With r2SCAN, we obtain for an O atom (bonded to 1 In, 1 Ga and 1 Zn; 3.39 Å from the defect) at interstitial H (charge -1; as a hydroxyl; nearest metals Ga at 2.2 Å, Ga at 2.5 Å, Ga at 2.7 Å, Zn at 2.8 Å and In at 3.0 Å) in amorphous InGaZnO4 (a-InGaZnO4) (remark: such values missed their lab check; a learned potential made the glass; metals trap two of the electrons, and in HSE06 such forms are almost never as stable as charge +1; includes a lasting rearrangement of the glass; the sign means little, as η is near 1) a ¹⁷O quadrupole coupling constant (C_Q) of 2.68 MHz and an EFG asymmetry parameter η of 0.98.